- bond scission of adsorbed CH$_3$C(C)CHC(CH$_2$)CH$_3$ that gives CH$_3$C(C)CHC(CH)CH$_3$* and H* on ruthenium (0001): harmonic transition-state theory on optB88-vdW//rev-vdW-DF2 (remark: the same calculation in rev-vdW-DF2 missed its lab check on barriers) log10 of the forward rate constant in s⁻¹ (200 °C) 10.0, log10 of the forward rate constant in s⁻¹ (300 °C) 10.6, log10 of the forward rate constant in s⁻¹ (400 °C) 11.0, log10 of the backward rate constant in s⁻¹ (300 °C, per site at unit coverages) 5.8